{"formula": "Zr3Co6AlIn2", "sg": "Immm", "xc": "HSE06", "remark": "doubtful", "ΔE_mix vs. Fm3̄m ZrCo₂Al and Fm3̄m ZrCo₂In [meV/atom]": 0.320}